formula; space group; case; theory; remark; result
Nb2KCsO6; R3m; -; AM05; doubtful; hole effective mass mh* harmonically averaged over directions 1.943 m₀
Ca2BrCl7; P1; -; hybrid DFT (HSE06); -; theoretical energy gap 3.5 eV
Cr7Ta; I4/mmm; -; DFT (r2SCAN); -; "density 9.277 g/cc; mean nearest-neighbour (NN) spacing 2.492 Å; lattice parameter along the a axis 4.092 Å; length of lattice vector c 11.65 Å; average Ta-site bond length (8 nearest neighbors) 2.549 Å"
FeBaSO6; P312; -; DFT (r2SCAN); -; maximum local spin moment 1.706 μ_B
Ru3As10P2; P-1; -; DFT (r2SCAN); -; "max. Γ phonon freq. (computed cell) 389.9 cm^-1; energy relative to the composition-weighted average of RuP4 and RuAs4 in their P-1 forms 23.25 meV per atom"
In3Ni2Co; P4/mmm; -; DFT-LDA; -; total magnetic moment per atom 0.1 Bohr magnetons per atom
In3ScO6; R3; -; hybrid DFT (HSE06); doubtful; hole effective mass mh* harmonically averaged over directions 1.787 m₀
AlGa3P2As2; Amm2; -; hybrid DFT (HSE06); -; theoretical energy gap 1.9 eV
ZnCdNa2F6; Fm-3m; -; DFT (r2SCAN); -; min. optical phonon freq. at Γ (imag. as negative) -140.6 cm^-1
In2RhMg6; P-62m; -; DFT (PBEsol); -; "elastic constant C33 82.09 GPa; elastic constant C44 26.78 GPa; Poisson's ratio νH in the Hill approximation 0.254; longitudinal wave velocity of the polycrystalline aggregate 4.625 km/s; aggregate shear-wave velocity VS 2.655 km/s; θD^el 321.0 K"
TiAu3; P4/mmm; -; PET-OMat-S (machine-learned potential); -; bulk modulus B0 136 GPa
L12 PdPt3; -; on the lattice of Pt3Ag; DFT (PBEsol); -; electrical resistivity at 300 K 10 μΩ cm